Calculated properties

Formula  Symmetry  Method  Result
ReLi₃H₈  I4̄2m, #121  DFT (r2SCAN)  DOS effective mass md* of the conduction band 1.9 m_e; CB effective density of states at 300 K 6.5e+19 per cm³; gap to the next-higher conduction band 0.66 eV; hole eff. mass 3.0 m_e; hole DOS mass mdh 8.0 m_e; effective density of states in the valence band at 300 K 5.7e+20 per cm³
Al₅NiMnHf  I4mm, #107  DFT (r2SCAN)  L* (CIELAB colour) 79; a* value 0.00; b* coordinate in CIELAB colour space 4; CIE 1976 a,b chroma 4